DFT-r2SCAN gives a (101̄1)-oriented surface of rhombohedral AgCu₈ intermetallic (R3̄) (7.6 Å film) a vacuum work function of 4.4 eV.
DFT-PBEsol gives the (11-20) surface of CeGa2 (P6/mmm) (4.2 Å film) a vacuum work function of 3.9 eV.
vdW-DF3-opt1 gives a (010) slab of Ru₃Ga₂Al intermetallic (about 13 Å thick ({110} on the underlying cubic axes), with Si for the outermost Ga) a vacuum work function of 5.0 eV.
DFT-PBEsol gives a (101)-oriented surface of tetragonal Zr₄CoAg intermetallic (P4/mcc) (4.1 Å film) a vacuum work function of 3.7 eV.